Computed values

We ran DFT (r2SCAN) on neutral antisite arsenic on the phosphorus sublattice (site 2 of 3) in Al6P3As2Sb [Cm] (72-atom host supercell, chemical potentials taken from the elemental phases) and found that its defect formation energy is 0.14 eV.
We ran SG4 on the (10-10) Nb3Ti3GeSi2 surface [P-62m] (5.9 Å thick film) and found that its density of states within about 0.2 eV of the Fermi level is 1.269 states/eV per atom.
We ran DFT (r2SCAN) on a substitutional zinc impurity at the molybdenum site (site 1 of 2) in MoN [P63/mmc] (Zn doping level: 25%) and found that its lattice constant a is 2.873 Å, its lattice constant c is 11.11 Å, its mean distance from the doped site to its 6 nearest neighbours is 2.184 Å and its change in volume per atom is -0.621 %.
We ran hybrid DFT (HSE06) on the (100) surface of TlSe-type InGaTe2 [I4/mcm] (8.3 Å film) and found that its electron affinity is 4.70 eV.
When the (010) CoAuNa2O4 surface [Amm2] (5.4 Å thick film) is calculated with DFT (r2SCAN) (remark: not the ground state), the largest spin moment on one atom is 1.626 μB.
We ran DFT (r2SCAN) on the (010) RuLa3Te surface [C2/m] (6.5 Å thick film) and found that its mean distance to the nearest neighbour is 2.811 Å, its distance between the film's outermost nuclei is 4.881 Å and its shortest distance between two atoms is 2.249 Å.
When InSb2O4Br [P4/mmm] is calculated with DFT (r2SCAN), the volume is 15.8 Å³ per atom.
When an ultrathin sheet of GaSBr [Pmn21] (3-layer-thick film) is calculated with HSE06+D3, the calculated smallest direct gap is 3.463 eV.
We ran AM05 on the (001) scheelite ReRbO4 surface (6.5 Å thick film) and found that its surface energy is 0.12 J/m².
We ran hybrid DFT (HSE06) on a neutral missing barium atom in In2SrBa2As4 [P-1] (36-atom host supercell, chemical potentials taken from the elemental phases) (remark: doubtful: it includes the strain energy of another functional's geometry) and found that its defect formation energy is 4.28 eV.
When Hf5Zr3N2 [C2/c] is calculated with DFT (r2SCAN), the density of states within about 0.4 eV of the Fermi level is 0.836 states/eV per atom.
When Sn2ZrSe6 [P-31c] is calculated with optB88-vdW, the calculated band gap is 0.00 eV.
When a substitutional strontium impurity at the sodium site in NaBTiO4 [I-4] (1/5 substitution) is calculated with DFT-PBEsol, the net spin moment of the cell is 1 μB and the largest spin moment on one atom is 0.269 μB.
We ran hybrid DFT (HSE06) on a slab cut parallel to the (001) plane of Sn7Au2Ni4 (~8 Å thick, indexed on the ordered crystal's axes, outermost Sn replaced by In) and found that its density of states within about 0.2 eV of the Fermi level is 0.459 states/eV per atom.
We ran DFT (r2SCAN) on Bi2SSe2 [Pnma] and found that its calculated band gap is 1.36 eV.
When VOBr2 [Immm] is calculated with rVV10, the net moment is 0.25 μB per atom.